Simulation summary

Within optB88-vdW//r2SCAN+rVV10, the reaction MoO2Cl2 → MoOCl2* + O* at a full inhibitor layer of 1-hexyne (bound by BuCCH → C6H9* + ½ H2; 5.9 per nm²), less one molecule per cell, on clean (110) facet of Mo (1.54 nm² supercell) (remark: not checked against measurements; from a constrained structure, not a true saddle; other bonds change too; the top may be a constrained point on the way into the layer) is found to have a TS energy relative to separated reactants of -0.50 eV and a transition-state destabilization by the inhibitor (positive if raised), inhibited minus uninhibited surface at their respective best sites of 4.13 eV.